1. SrPtSb in P-6m2: r²SCAN+rVV10 bare plasma frequency ωpl 4.59 eV, vF,rms 6.10 ×10⁵ m/s, ρ0λ product 17.9 ×10⁻¹⁶ Ω m², minimum plasma frequency 0.90 eV, ħω_p (max) 5.58 eV, product of bulk resistivity and mean free path (ρ0λ) along the optimal axis 12.3 ×10⁻¹⁶ Ω m²
2. Ba6PdSb2 in P-62m: r²SCAN+rVV10 bare plasma frequency ωpl 1.73 eV, vF,rms 2.28 ×10⁵ m/s, ρ0λ product 40.7 ×10⁻¹⁶ Ω m², minimum plasma frequency 1.69 eV, ħω_p (max) 1.83 eV, product of bulk resistivity and mean free path (ρ0λ) along the optimal axis 35.5 ×10⁻¹⁶ Ω m²
3. Mn2Co21B6 in Fm-3m: r2SCAN meta-GGA bare plasma frequency ωpl 2.37 eV, vF,rms 1.55 ×10⁵ m/s, ρ0λ product 17.1 ×10⁻¹⁶ Ω m², current spin polarisation P 44 %
4. Y3Mg3RhZn2 in P-62m: r2SCAN meta-GGA bare plasma frequency ωpl 3.54 eV, vF,rms 3.14 ×10⁵ m/s, ρ0λ product 13.5 ×10⁻¹⁶ Ω m², minimum plasma frequency 3.05 eV, ħω_p (max) 4.36 eV, product of bulk resistivity and mean free path (ρ0λ) along the optimal axis 8.80 ×10⁻¹⁶ Ω m²
5. ScGaSn2 in P4/mmm: r2SCAN meta-GGA bare plasma frequency ωpl 6.41 eV, vF,rms 9.25 ×10⁵ m/s, ρ0λ product 11.8 ×10⁻¹⁶ Ω m², minimum plasma frequency 5.43 eV, ħω_p (max) 6.85 eV, product of bulk resistivity and mean free path (ρ0λ) along the optimal axis 10.5 ×10⁻¹⁶ Ω m²
6. CaPtIn in P-62m: r2SCAN meta-GGA bare plasma frequency ωpl 3.90 eV, vF,rms 5.42 ×10⁵ m/s, ρ0λ product 19.2 ×10⁻¹⁶ Ω m², minimum plasma frequency 3.79 eV, ħω_p (max) 4.12 eV, product of bulk resistivity and mean free path (ρ0λ) along the optimal axis 18.2 ×10⁻¹⁶ Ω m²
7. Pd2Pt6Al in P42/mnm: r2SCAN meta-GGA bare plasma frequency ωpl 4.85 eV, vF,rms 3.67 ×10⁵ m/s, ρ0λ product 9.08 ×10⁻¹⁶ Ω m², minimum plasma frequency 4.81 eV, ħω_p (max) 4.93 eV, product of bulk resistivity and mean free path (ρ0λ) along the optimal axis 8.93 ×10⁻¹⁶ Ω m²
8. CaIrPdSi2 in I-4m2: r2SCAN meta-GGA bare plasma frequency ωpl 4.36 eV, vF,rms 4.71 ×10⁵ m/s, ρ0λ product 13.4 ×10⁻¹⁶ Ω m², minimum plasma frequency 4.12 eV, ħω_p (max) 4.47 eV, product of bulk resistivity and mean free path (ρ0λ) along the optimal axis 12.0 ×10⁻¹⁶ Ω m²